DFT results

- amorphous In-Ga-Zn oxide (In:Ga:Zn = 2:1:1), In atom (bonded to 5 O and 1 H; to 5 O without the defect; 2.08 Å from the defect) at interstitial H (charge -1; as H on metal; nearest metals Ga at 1.8 Å, In at 2.1 Å, Zn at 2.6 Å, Zn at 2.7 Å and In at 3.0 Å): r²SCAN (remark: such values missed their lab check, which had only other elements; a learned potential made the glass; usually not the lowest form at this charge) QCC C_Q for In-115 -173 MHz, asymmetry parameter η of the electric field gradient tensor 0.56
- amorphous InGaZnO_x (In/Ga/Zn molar ratio 4/2/3), In atom (bonded to 6 O; 3.93 Å from the defect) at an O vacancy (charge +2; the missing O was bonded to 2 In, 1 Ga and 1 Zn; nearest metals Zn at 2.0 Å, In at 2.2 Å, Ga at 2.3 Å, In at 2.6 Å and Zn at 3.1 Å): r²SCAN (remark: such values missed their lab check, which had only other elements; a learned potential made the glass) QCC C_Q for In-115 -180 MHz, asymmetry parameter η of the electric field gradient tensor 0.31
- amorphous In-Zn oxide (In:Zn = 5:1), In atom (bonded to 4 O; to 5 O without the defect; 3.55 Å from the defect) at interstitial H (charge -1; as a hydroxyl; nearest metals Zn at 2.4 Å, Zn at 2.5 Å, In at 2.7 Å, In at 2.7 Å and In at 3.5 Å): r²SCAN (remark: such values missed their lab check, which had only other elements; a learned potential made the glass; it may ionize in a larger cell; metals trap two of the electrons, and in HSE06 such forms are almost never as stable as charge +1; includes a lasting rearrangement of the glass) QCC C_Q for In-115 -311 MHz, asymmetry parameter η of the electric field gradient tensor 0.34
- a-InGaZnO4 (cooling rate 270 K/ps), In atom (bonded to 6 O; 3.07 Å from the defect) at an O vacancy holding two H (charge +2; as one H on metal and a hydroxyl; the missing O was bonded to 2 In and 2 Ga; nearest metals Ga at 1.8 Å, In at 2.0 Å, Ga at 2.4 Å, In at 2.6 Å and In at 3.7 Å): HSE06 on r2SCAN geometries (remark: such values missed their lab check, which had only other elements; a learned potential made the glass) QCC C_Q for In-115 250 MHz